Simulation summary

compound & space group & case & functional & remark & result \\
\hline
MgCdSn$_2$O$_6$ & R3 & strained +1.8% in shear between [11$\bar{2}$0] and [0001] & DFT (PBE) & - & mean distance to the nearest neighbour 2.092 Å; shortest distance from Sn to its first shell of neighbours 2.066 Å; longest distance from Sn to its first shell of neighbours 2.158 Å \\
wurtzite SiGe & P6$_3$mc & - & DFT (r2SCAN) & - & volume 21.4 Å³/atom \\
CdZnO$_2$ & R3m & (11$\bar{2}$0) biaxial strain, ε = +1% & PBE+D4 & - & energy relative to the unstrained cell 1.413 meV/atom; mean in-plane stress, positive in tension 1.598 GPa \\
Sr$_2$LaTaAs$_4$ & C2/m & - & DFT (r2SCAN) & - & computed band gap 0.00 eV \\
MgCuN & F$\bar{4}$3m & - & DFT (PBE) & - & volume 11.4 Å³/atom \\
HfSe$_2$ (hafnium diselenide) & - & 2D sheet & DFT (r2SCAN) & - & ionization energy 5.78 eV \\
LaFePtSi$_2$ & I$\bar{4}$m2 & - & DFT (r2SCAN) & doubtful: it includes the strain energy of another functional's geometry & energy of formation -0.77 eV/atom \\
Si$_5$C$_3$Ge$_2$ & I$\bar{4}$m2 & (001) biaxial strain, ε$_∥$ = +1.6%, ε$_⊥$ = 0 & DFT (PBEsol) & - & mean distance to the nearest neighbour 2.038 Å; shortest distance from Ge to its first shell of neighbours 2.331 Å; longest distance from Ge to its first shell of neighbours 2.338 Å \\